First-principles data

the reaction SiClI3* → SiClI2* + I* on Si-terminated TaSi2(10-12) by r²SCAN+rVV10//rev-vdW-DF2 (remark: not checked against measurements; the surface itself rearranges) → reaction energy at infinite separation of the adsorbed species -1.68 eV
the reaction Ti(CH3CH(CH3)O)2N* + H* → Ti(CH3CH(CH3)O)N* + CH3CH(CH3)OH* on N/Ti-terminated TiN(100) by rev-vdW-DF2 (remark: this method puts whole depositions too far uphill) → reaction energy at infinite separation of the adsorbed species 1.70 eV
amorphous SiO2 with a methylated surface, used as a model of SiOCH, having 2.8 Si-CH3 and 1.4 OH per square nanometer, reaction O-H* + Ge2H6 → O-GeH2(GeH3)* + H2, lateral cell area: 1.45 nm² by optB88-vdW//r²SCAN+rVV10 (remark: not checked against measurements; one patch of a glass that a learned potential made; the slab may have a lower form) → ΔE_rxn (separated reactants → adsorbed products) -0.66 eV, energy of the separated products relative to the separated reactants -0.58 eV, E_des of the gaseous product 0.08 eV
reaction Si2H6* → 2 SiH3* on Si-terminated C54-TiSi2(111) precovered with 8.8 Br per nm², simulation cell of 1.36 nm² in the surface plane by rev-vdW-DF2 (remark: not checked against measurements; the surface itself rearranges; an adsorbed state may be short-lived; the layer has a lower arrangement that the search missed; may include a further rebuilding of the surface; the layer is metastable) → reaction energy at infinite separation of the adsorbed species 0.86 eV
the reaction BH2Cl* → BH2* + Cl* on Rh(111) by RPBE//rev-vdW-DF2 (remark: not checked against measurements) → reaction energy at infinite separation of the adsorbed species -0.26 eV
the reaction Ru(C2H5)Cp(CO)* → Ru(C2H5)(Cp)* + CO* on Ru(0001) by optB88-vdW//rev-vdW-DF2 (remark: this method puts whole depositions too far uphill) → reaction energy at infinite separation of the adsorbed species -0.18 eV
reaction Ir(C2H4)(Cp)* → Ir(C2H4)* + (Cp)* on Al/Ir-terminated IrAl(110) by r²SCAN+rVV10//rev-vdW-DF2 (remark: this method puts whole depositions too far uphill) → reaction energy at infinite separation of the adsorbed species 0.31 eV
formation of AlF2* and CH3CH(CH2)CH3* from Al(CH3CH(CH2)CH3)F2* on the Al3Ta(110) surface terminated by aluminum by r²SCAN+rVV10//rev-vdW-DF2 (remark: this method puts whole depositions too far uphill) → reaction energy at infinite separation of the adsorbed species 1.00 eV
Mo(110) with a terrace Cl density of 5.4 per nm², etch step *MoOCl + *Cl → MoOCl2(g) (the Mo is an adatom, and takes Cl from the terrace), lateral cell area of 1.12 nm² by RPBE//r²SCAN+rVV10 (remark: not checked against measurements) → ΔE to the adsorbed final state, prior to desorption -0.03 eV
H-terminated Si(100)-(2×1), one H per surface dimer atom, reaction Si-H* + SnCl4 → Si-SnCl3* + HCl, lateral cell area: 1.18 nm² by ωB97M-V//r²SCAN+rVV10 (remark: not checked against measurements) → energy of the separated products relative to the separated reactants -0.38 eV
the reaction Al(CH3)ClI* → Al(CH3)Cl* + I* on Al-terminated γ-TiAl(110) by r²SCAN+rVV10//rev-vdW-DF2 (remark: this method puts whole depositions too far uphill; the slab's lower magnetic state isn't used) → reaction energy at infinite separation of the adsorbed species 0.04 eV
otherwise H-covered Si(001) with a (2×1) reconstruction, reaction Cl* + H* → HCl(g) (recombinative desorption) at facing atoms of two dimer rows (Si-Cl and Ge-H), 2.36 nm² slab cell by HSE06-D3(BJ)//r²SCAN+rVV10 (remark: not checked against measurements; a state with two lone dangling bonds may have a lower, spin-polarized form) → reaction energy to the separated products 2.91 eV
fluorinated monoclinic HfO2(-111), with 18.3 F per nm², ligand transfer F* + SiCl2(CH3)2 → Cl* + SiFCl(CH3)2, which hands Cl to a top Hf atom (originally bonded to 5 F and 3 O), 1.31 nm² cell by RPBE//r²SCAN+rVV10 (remark: not checked against measurements; the ligand ends on another atom; the starting site has a lower form; the surface is metastable, as it has a lower form) → net reaction energy including product desorption, relative to the separated reactants 0.23 eV
bare Co(0001), reaction MoO2Cl2 → MoO2Cl* + Cl* at a full inhibitor layer of aniline (bound by aniline → C6H6N* + ½ H2; 2.0 per nm²), less one molecule per cell,, 1.47 nm² cell by r²SCAN+rVV10 (remark: not checked against measurements) → ΔE_rxn (separated reactants → adsorbed products) -3.11 eV
reaction Si2H6* → SiH3SiH2* + H* on Si-terminated ZrSi2(021) (axes c < a < b) by rev-vdW-DF2 (remark: not checked against measurements; a pose with a barely broken bond is lower) → reaction energy at infinite separation of the adsorbed species -1.40 eV
the reaction CH3CH(CH3)NCHCHNC(CH2)CH3* → CH3CH(CH3)NCHCHN* + CH3CCH2* on Ni/Si-terminated NiSi(111) by r²SCAN+rVV10//rev-vdW-DF2 (remark: not checked against measurements) → reaction energy at infinite separation of the adsorbed species -0.43 eV
MoCl* + H* → Mo* + HCl* step on the Si-terminated (112) facet of tetragonal MoSi2 by rev-vdW-DF2 (remark: this method puts whole depositions too far uphill) → reaction energy at infinite separation of the adsorbed species 2.38 eV
OH-terminated amorphous Al2O3 (7.2 OH nm⁻²), reaction Hf(MeCp)2Me2 → Hf(MeCp)2Me* + Me* (Hf(MeCp)2Me2 = dimethylbis(methylcyclopentadienyl)hafnium), lateral cell area: 2.22 nm² by rev-vdW-DF2//r²SCAN+rVV10 (remark: not checked against measurements; one patch of a glass that a learned potential made; the slab has a lower form) → ΔE_r for forming the adsorbed products from the non-interacting reactants, with the surface annealed -0.23 eV
the reaction SiClOCH(CH2N(CH3)2)(CH3)* → dmap* + SiCl* on Ni-terminated δ-Ni2Si(100) (axes b < a < c), dmap: 1-dimethylamino-2-propoxide by optB88-vdW//rev-vdW-DF2 (remark: not checked against measurements) → reaction energy at infinite separation of the adsorbed species 0.50 eV
decomposition of adsorbed cyclo[C(CH2CH3)CH2CH2CH2CH2] to adsorbed cyclo[C(CH2CH3)CH2CH2CH2CH] and adsorbed H on Si-terminated IrSi(011) (cell axes b < a < c) by rev-vdW-DF2 (remark: not checked against measurements) → reaction energy at infinite separation of the adsorbed species 0.32 eV
the reaction Al(C2H5)I* → AlI* + C2H5* on Al/Sc-terminated Al3Sc(111) by r²SCAN+rVV10//rev-vdW-DF2 (remark: this method puts whole depositions too far uphill) → reaction energy at infinite separation of the adsorbed species 0.19 eV
the reaction Si(CH3)(OCH(CH2N(CH3)2)(CH3))* → dmap* + SiCH3* on Ni(111), dmap: 1-dimethylamino-2-propoxide by optB88-vdW//rev-vdW-DF2 (remark: not checked against measurements) → reaction energy at infinite separation of the adsorbed species 0.17 eV
carbon-doped oxide (SiCOH) with one CH3 for every three Si (amorphous Si30C10O55H30 model), reaction Si-CH3 + HCl → Si-Cl + CH4 of one molecule with one Si-CH3 bond, 1.84 Å bond selected for a low-energy activated complex, first shell of 3 O and 1 C for the attacked Si, 3 H and 1 Si for the leaving C, Si–C–neighbor angles 110°, 111°, 112° by r²SCAN+rVV10 (remark: this method missed its lab check on reaction energies; the glass is a bond-switching model) → ΔE_rxn (vs. free molecule + empty glass, by-product removed to the gas phase, negative = favourable) -1.03 eV
a-Sc2O3, reaction Sc-O + H2O → Sc-OH + H-O of one molecule with one Sc-O bond, lowest identified by screening such bonds by r²SCAN+rVV10 (remark: this method missed its lab check on reaction energies; a learned potential made the glass; the search is unsure in glasses with a metal; the attacked bond doesn't fully break) → net reaction energy E_rxn (reference: molecule in vacuum and empty glass matrix, negative values favorable) -0.97 eV
the reaction HCO* → CH* + O* on Si-terminated tetragonal WSi2(112) by RPBE//rev-vdW-DF2 (remark: not checked against measurements; the surface itself rearranges) → reaction energy at infinite separation of the adsorbed species -1.30 eV
reaction Ti(C2H5)CpCl2* → TiCpCl2* + C2H5* on Al-terminated Al3Ti(110) by RPBE//rev-vdW-DF2 (remark: this method puts whole depositions too far uphill; a bond is so stretched that an adsorbate may be little more than its pieces) → reaction energy at infinite separation of the adsorbed species -1.07 eV
breakdown of HCOOH already adsorbed on tungsten (110) into HCO* and OH* by RPBE//rev-vdW-DF2 (remark: not checked against measurements) → reaction energy at infinite separation of the adsorbed species -1.38 eV
Al(N(CH3)2)* → Al* + N(CH3)2* on Al-terminated RuAl(100) by rev-vdW-DF2 (remark: this method puts whole depositions too far uphill) → reaction energy at infinite separation of the adsorbed species 0.43 eV
the reaction Mo(NH2)Cl2* → Mo(HCl)(NH)Cl* on Mo/N-terminated β-Mo2N(001) by optB88-vdW//rev-vdW-DF2 (remark: this method puts whole depositions too far uphill) → reaction energy at infinite separation of the adsorbed species 1.82 eV
B- and P-doped silica glass with B:P:Si = 3:2:14 (simulated as Si28B6P4O75), reaction B-O + HF → B-F + H-O of one molecule with one B-O bond, lowest identified by screening such bonds by r²SCAN+rVV10 (remark: this method missed its lab check on reaction energies; the glass is a bond-switching model; the attacked bond doesn't fully break) → net reaction energy E_rxn (reference: molecule in vacuum and empty glass matrix, negative values favorable) -1.16 eV
clean monoclinic ZrO2(-111), reaction HfCl3* → HfCl2* + Cl* (further dissociation; following HfCl4 → HfCl3* + Cl*; the grafted Hf is bonded to two O of the surface), 1.33 nm² slab cell by ωB97M-V//r²SCAN+rVV10 (remark: not checked against measurements) → energy of reaction 0.60 eV, ΔE_rxn, product at the best site found 0.46 eV
otherwise clean germanium(001)-2×1, strained by +1.5% in-plane, reaction Cl* + H* → HCl(g) (recombinative desorption) at the two atoms of one dimer (Ge-Cl and Ge-H), 2.64 nm² slab cell by HSE06-D3(BJ)//r²SCAN+rVV10 (remark: not checked against measurements) → reaction energy to the separated products 1.91 eV, energy change of reaction up to the adsorbed products 1.59 eV, desorption energy of the gas-phase product 0.32 eV